Computed values

r2SCAN on HSE06 geometries run on wurtzite AlN (P6_3mc, hexagonal), (Ge_Al–Be_Al) defect complex, charge +1, spin 1/2, about C1 symmetry, nucleus: N with 4 Al at 1.89 to 1.90 Å, 2.89 Å from the atom with the most spin finished: CQ(¹⁴N) = 0.26 MHz, integrated spin magnetization in the atom's Voronoi volume = 0.051 electrons